At the PBEsol level, polar orthorhombic (Pca21) Hf0.5Zr0.5O2 with Tm on 6.25% of the cation sites and compensating vacancies on 1.56% of the O sites (stress-free, one quasi-random Hf15Zr15Tm2O63 cell, single domain, axis 1 the long one and 3 along the polarization as counted from fluorite) (remark: not checked against measurements) shows a piezoelectric constant e33 of -1.30 C/m², a piezoelectric constant e31 of -1.22 C/m², a piezoelectric constant e32 of -1.46 C/m², a piezoelectric constant e15 of -0.18 C/m² and a piezoelectric constant e24 of 0.70 C/m².